DFT results

Compound; System; Theory; Remark; ⁶⁷Zn NQCC (C_Q) [MHz]
melt-quenched amorphous InGaZnO₄ (quench rate 3 K/ps); Zn atom (bonded to 4 O at 1.99 to 2.14 Å), defect-free, quenched sample 2; HSE06 on r2SCAN geometries; "such values missed their lab check; a learned potential made the glass"; -7.1